First-principles data

RuNiAl2(110) surface (space group P4/mmm), 4.2 Å slab | PBEsol | density of states within about 0.2 eV of the Fermi level: 0.874 states/eV per atom
ordered Ga0.5Al0.5As, (11-20)-oriented film, approximately 10 Å thick, {110} in cubic notation | PBE0@PBE | computed band gap: 2.08 eV
pyrite-type NiS2(001) surface, 5.5 Å slab | PBEsol | mean distance to the nearest neighbour: 2.161 Å | distance between the film's outermost nuclei: 4.052 Å | shortest distance between two atoms: 2.116 Å
PdNiGeSi (space group Pmn21), (100) surface, 3.4 Å film | BLYP | work function: 4.24 eV
CdPbSnS3 (space group Pm) | PBE | formation energy: -0.48 eV per atom
In2SeS (space group R3m), neutral S vacancy, 28-atom cell, from the pure elements | PET-MAD-S 1.6+D3(BJ) (machine-learned potential) | formation energy: 2.97 eV
Ge9Si25P2 (space group Cm), close pair | r2SCAN | shortest distance between the two P atoms: 2.958 Å
NaCoOTe (space group R3m) | SevenNet-l3i5 (machine-learned potential) | elastic constant C44: 17.48 GPa | Poisson's ratio (Hill average): 0.388 | longitudinal speed of sound in a polycrystal: 3.558 km/s | transverse speed of sound in a polycrystal: 1.524 km/s | elastic Debye temperature: 199.0 K